MACE-MPA-0+D3(BJ) (machine-learned potential) gives rhombohedral Sc2AlBiO6 (space group R3) (R3 order with 38% unlike pairs) a formation energy of -2.96 eV per atom. WC predicts that trigonal Ni7Ge2Si2 (space group P3m1) (remark: doubtful: it includes the strain energy of another functional's geometry) has a formation energy of -0.38 eV per atom. PBEsol gives InGaAsBi (space group Pmm2) (remark: doubtful: it includes the strain energy of another functional's geometry) a formation energy of -0.04 eV per atom. SevenNet-l3i5 (machine-learned potential) predicts that rock-salt InSe (space group Fm-3m) (remark: doubtful: it includes the strain energy of another functional's geometry) has a formation energy of -0.42 eV per atom. Measurements on InSe (phase not stated) find a formation enthalpy of -28 kcal/mol (298 K). PBE gives rhombohedral Sn5C4Ge (space group R3m) a formation energy of 0.85 eV per atom. rSCAN gives trigonal Cu2AsBr (space group P3m1) (remark: doubtful: it includes the strain energy of another functional's geometry) a formation energy of -0.09 eV per atom. PBE+U gives tetragonal SrLa2CoO5 (space group I4/mcm) a formation energy of -3.08 eV per atom. PET-MAD-S 1.6 (machine-learned potential) predicts that Y2AuCuSb4 (space group P-4m2) has a formation energy of -0.70 eV per atom.